Simulation summary

Compound, Symmetry, System, Theory, Remark, Result
TiVO4, I-4m2, -, GGA-PBE, -, density of states within about 0.4 eV of the Fermi level 0.450 states/eV per atom; spin polarisation near the Fermi level 91.71 %; largest spin moment on one atom 0.976 μB
TiPtSe2Te2, P-3m1, "Te-site Br (Br_Te), dopant: Br, 25%", rev-vdW-DF2, -, density of states within about 0.4 eV of the Fermi level 0.689 states/eV per atom; net spin moment of the cell 0.001 μB; largest spin moment on one atom 0.000 μB
Zr5C2N3, R-3m, -, GGA-PBEsol, -, density of states within about 0.4 eV of the Fermi level 0.261 states/eV per atom
Mo3AlC2, P63/mmc, "Pb substituting for Al, 12.5% Pb", r²SCAN, "doubtful: the cells may differ in a second way, such as a distortion that only some of them made, so their differences needn't come from the stated change", density of states within about 0.4 eV of the Fermi level 0.575 states/eV per atom
Mo4AlS8, I-4m2, "Br substituting for S (3-fold site), 1 in 16", r²SCAN, -, density of states within about 0.4 eV of the Fermi level 0.278 states/eV per atom; spin polarisation near the Fermi level -15.10 %; net spin moment of the cell 0.997 μB; largest spin moment on one atom 0.236 μB
LaIBr, P-6m2, "neutral I vacancy (V_I), 24-site supercell", LDA, doubtful, density of states within about 0.4 eV of the Fermi level 0.908 states/eV per atom
ZrPtSi2, Pmn21, "Zn substituting for Pt, 1 in 8", GGA-PBEsol, -, density of states within about 0.4 eV of the Fermi level 0.348 states/eV per atom
YS, Immm, -, revTPSS, -, density of states within about 0.4 eV of the Fermi level 0.437 states/eV per atom
L12 Cu3Au, Pm-3m, "neutral Au on the Cu site (Au_Cu), 32-site supercell", GGA-PBE, -, density of states within about 0.4 eV of the Fermi level 0.304 states/eV per atom
ScGaAl2As4, I4/mmm, -, LDA, doubtful, density of states within about 0.4 eV of the Fermi level 0.387 states/eV per atom
Zr6CN5, P2/m, -, GGA-PBEsol, -, density of states within about 0.4 eV of the Fermi level 0.302 states/eV per atom
Li2AuAlAs2, R3m, "Cd substituting for Li (10-fold site), 12.5% Cd", LDA+SOC, -, density of states within about 0.4 eV of the Fermi level 0.173 states/eV per atom
B2 AlRh, -, "Al-site Mo (Mo_Al), dopant: Mo, 12.5%", WC, "doubtful: the run may have ended in a false, metastable or unconverged electronic or spin state", density of states within about 0.4 eV of the Fermi level 0.724 states/eV per atom; net spin moment of the cell 0.001 μB; largest spin moment on one atom 0.001 μB
MoB2, P6_3/mmc, "B-site N (N_B) (site 2 of 3), on 1 of 32 sublattice sites", GGA-PBE, -, density of states within about 0.4 eV of the Fermi level 0.352 states/eV per atom
Ti2SiGe, P2/m, -, LDA, -, density of states within about 0.4 eV of the Fermi level 0.659 states/eV per atom
InVSe4, Pmn2_1, -, PBE+D3(BJ), -, density of states within about 0.4 eV of the Fermi level 0.559 states/eV per atom